First-principles data

crystal & system & theory & remark & mean energy of the lowest majority-spin Ti d level in the conduction band (above the valence band edge) [eV] & bottom of the lowest majority-spin Ti d level in the conduction band (above the valence band edge) [eV] & top of the lowest majority-spin Ti d level in the conduction band (above the valence band edge) [eV] & occupation of the lowest majority-spin Ti d state in the CB [%] & share on Ti of the lowest majority-spin Ti d level in the conduction band [%] \\
\hline
P63mc phase of ZnO incorporating 2.6×10²¹ Ti atoms per cm³ in place of 6.25% of its Zn atoms & periodic charge-neutral doping, pristine r2SCAN lattice constants, SOC not included & TASK on r2SCAN geometries & not checked against measurements; dopant states pin the Fermi level, so the carrier count is an estimate & 3.57 & 3.41 & 3.67 & 55 & 83 \\
Ti-substituted InGaZnO$_4$ (R3m, 11.1% of the Zn sublattice, 1.4×10²¹ cm⁻³) & layered Ga/Zn ordering, periodically repeated neutral impurities, r2SCAN lattice of the pure host crystal, spin-orbit coupling not included & HSE06 on r2SCAN geometries & not checked against measurements & 3.30 & 3.29 & 3.31 & 100 & 84 \\
InGaZnO4 (R3m) with Ti on 25% of the Ga sites (3.1×10²¹ cm⁻³) & crystal with Ga and Zn in separate layers, periodic array of neutral dopants, at the undoped r2SCAN lattice, no spin-orbit coupling & LAK on r2SCAN geometries & not checked against measurements; dopant states pin the Fermi level, so the carrier count is an estimate & 3.66 & 3.53 & 3.68 & 47 & 79 \\
P63mc phase of ZnO incorporating 1.2×10²¹ Ti atoms per cm³ in place of 2.78% of its Zn atoms & periodic charge-neutral doping, pristine r2SCAN lattice constants, SOC not included & TASK on r2SCAN geometries & not checked against measurements; dopant states pin the Fermi level, so the carrier count is an estimate & 3.51 & 3.40 & 3.56 & 16 & 79 \\